{"compound": "amorphous As2Se3", "system": "one H2O molecule", "method": "transition-state theory on PBE0-D3(BJ) on r²SCAN+rVV10 geometries", "remark": "not checked against measurements; a learned potential made the glass; may hold only below about 10^3 Pa; uncertain by an order of magnitude or more; a real film may be far more permeable; in some cells one of the path's saddles is unconfirmed, so the barrier may be too low, or a lower path may be missing", "median log10 gas permeability over 5 cells (mol·m⁻¹·s⁻¹·Pa⁻¹, dilute limit, 25 °C)": -20.0}
{"compound": "amorphous GeS2", "system": "one CH4 molecule", "method": "transition-state theory on r²SCAN on r²SCAN+rVV10 geometries", "remark": "not checked against measurements; a learned potential made the glass; uncertain by an order of magnitude or more; a real film may be far more permeable; in some cells the top is approximate, as no saddle converged, or what the saddle joins is unconfirmed, or the barrier is only a lower bound for its path, or one of the path's saddles is unconfirmed, so the barrier may be too low", "median log10 gas permeability over 5 cells (mol·m⁻¹·s⁻¹·Pa⁻¹, dilute limit, 25 °C)": -30.2, "median log10 gas permeability over 5 cells (mol·m⁻¹·s⁻¹·Pa⁻¹, dilute limit, 200 °C)": -24.3, "median log10 gas permeability over 5 cells (mol·m⁻¹·s⁻¹·Pa⁻¹, dilute limit, 400 °C)": -21.2}
{"compound": "amorphous phase of TiSi2O6", "system": "one Cl2 molecule, at one cell's bottleneck, in a ring of 4 Ti, 5 Si and 9 O atoms, centred 2.2 Å from the nearest atom of the undisturbed glass, closest contact Cl to O 2.61 Å", "method": "transition-state theory on r²SCAN+rVV10", "remark": "not checked against measurements; a learned potential made the glass; bonds of the glass change; may hold only below about 10^3 Pa; for the intact gas, which may also react with the glass; counted from a lower form of the glass; a lower path may be missing; uncertain by an order of magnitude or more; a real film may be far more permeable", "log₁₀ gas permeability in mol·m/(m²·s·Pa), that cell, dilute limit, 25 °C": -52.7}
{"compound": "amorphous phase of GeSe2", "system": "one HF molecule", "method": "transition-state theory on PBE0-D3(BJ) on r²SCAN+rVV10 geometries", "remark": "not checked against measurements; a learned potential made the glass; uncertain by an order of magnitude or more; a real film may be far more permeable; in some cells a lower path may be missing, or what the saddle joins is unconfirmed, or the top is approximate, as no saddle converged", "median log10 gas permeability over 5 cells (mol·m⁻¹·s⁻¹·Pa⁻¹, dilute limit, 200 °C)": -15.6, "median log10 gas permeability over 5 cells (mol·m⁻¹·s⁻¹·Pa⁻¹, dilute limit, 400 °C)": -15.3}